Si (elemental silicon), C–N defect pair (C_{Si}–N_{Si}), charge 0, spin 1/2, about C3v symmetry, nucleus: Si with 4 Si at 2.35 to 2.36 Å, 6.14 Å from the atom with the most spin, mean of 3 alike by PBEsol on HSE06 geometries (remark: sensitive to the k-mesh) -> net unpaired spin inside the atomic Voronoi polyhedron 0.008 electrons
wurtzite GaN (P63mc), Sn on Ga's site next to a vacancy of Ga, charge -1, spin 1/2, about C1 symmetry, nucleus: Sn with 4 N at 1.96 to 2.11 Å, part of the defect, 4.63 Å from the atom with the most spin by HSE06 -> net unpaired spin inside the atomic Voronoi polyhedron 0.000 electrons